First-principles data

Formula, Space group, System, Functional, Remark, Result
w-aluminium nitride, -, "germanium at the aluminum position (Ge_Al), -0.5% (0001) epitaxial strain, dopant fraction 1/18", r2SCAN+rVV10, doubtful, M_tot per cell 0.926 μB
rammelsbergite (NiAs2), Pnnm, "(010) surface, 11.5 Å film", PBEsol, -, mean NN distance 2.313 angstrom; separation of the film's two opposite outermost atomic planes 10.18 angstrom; shortest nearest-neighbor distance 2.279 angstrom
Ag2CO3, P21/m, "(001) surface, 9.8 Å film", r²SCAN, -, mean NN distance 1.572 angstrom; separation of the film's two opposite outermost atomic planes 8.738 angstrom; shortest nearest-neighbor distance 1.275 angstrom
tetragonal Sr2PbTiO6, P4mm, "vanadium at the titanium position, substituted fraction x = 1/4", revTPSS, doubtful: it includes the strain energy of another functional's geometry, substitutional energy 2.06 eV